Calculated properties

Calculations on the bound C–vacancy pair, with the vacancy on the N site, in tetragonal dititanium nitride [P42/mnm] with PBEsol on rescaled r2SCAN geometries (remark: not checked against measurements; the lowest interstitial has a host atom off its site, which may take a high barrier to reach; in the undisturbed crystal it would dissolve less, bind to vacancies much more strongly and perhaps move faster) yield a log10 of the vacancy concentration per host atom required to trap 50% of the C at 100 °C of -27.8, a log10 of the vacancy concentration per host atom required to trap 50% of the C at 400 °C of -15.1 and a log10 of the vacancy concentration per host atom required to trap 50% of the C at 800 °C of -9.2. Calculations on C trapped at a vacancy of Al in AuAl2 [Fm-3m] with PBEsol on rescaled r2SCAN geometries (remark: not checked against measurements) yield a log10 of the vacancy concentration per host atom required to trap 50% of the C at 100 °C of -21.1, a log10 of the vacancy concentration per host atom required to trap 50% of the C at 400 °C of -12.1 and a log10 of the vacancy concentration per host atom required to trap 50% of the C at 800 °C of -8.0. Calculations on the bound C–vacancy pair, with the vacancy on the Pt site, in cubic platinum dialuminide [Fm-3m] with r2SCAN+rVV10 on rescaled r2SCAN geometries (remark: not checked against measurements; a lower, broken-up form of the interstitial isn't counted) yield a log10 of the vacancy concentration per host atom required to trap 50% of the C at 100 °C of -39.8, a log10 of the vacancy concentration per host atom required to trap 50% of the C at 400 °C of -22.5 and a log10 of the vacancy concentration per host atom required to trap 50% of the C at 800 °C of -14.5. With RPBE on rescaled r2SCAN geometries, we obtain for vacancy-trapped carbon in cubic elemental tantalum [Im-3m] (remark: not checked against measurements) a log10 of the vacancy concentration per host atom required to trap 50% of the C at 100 °C of -6.5, a log10 of the vacancy concentration per host atom required to trap 50% of the C at 400 °C of -4.0 and a log10 of the vacancy concentration per host atom required to trap 50% of the C at 800 °C of -2.9.